First-principles data

PBEsol+DMFT run on VFeMo6B8 (Cm) finished: calculated VBM–CBM gap = 0.00 eV
r2SCAN run on TiMo₂ (P3̄m1, No. 164), (101̄0) slab, 7.6 Å thick film finished: calculated VBM–CBM gap = 0.00 eV
HSE06 run on PdAl2, (110) film, about 15 Å thick finished: calculated VBM–CBM gap = 0.00 eV
SCAN0 run on Mg₄ZnSTeSe₃ (P1, No. 1) finished: calculated VBM–CBM gap = 4.21 eV